Computed values

Q: What does r2SCAN give for In2GaAl2As5 in I-4m2, no. 119?
A: The mean atomic volume is 25 Å^3/atom.

Task: estimate the PET-OMat-S (machine-learned potential) result for Cu2SnSe2Te in Cmc21, no. 36 (under 0.5 GPa pressure).
Answer: mean atomic volume 25 Å^3/atom

Task: estimate the PBEsol result for Li4HF3 in Pm-3m, no. 221.
Answer: mean atomic volume 8 Å^3/atom

Q: What does vdW-DF-cx give for WMoSeTe3 in P3m1, no. 156?
A: The mean atomic volume is 24 Å^3/atom.